First-principles data

Q: What does DFT (LDA) give for Al2GaP3 in P3m1?
A: The C44 is 45.36 GPa.

Q: What does DFT-PBE give for wurtzite AlP in P63mc?
A: The C44 is 37.40 GPa.

Task: estimate the DFT-PBEsol result for ordered Al1.5Ga0.5NP in P3m1.
Answer: C44 48.47 GPa and maximum phonon frequency at Γ (simulation cell) 684.0 cm^-1

Task: estimate the PET-OMat-S (machine-learned potential) result for SrPdCdGa2 in P4/nmm.
Answer: C44 23.13 GPa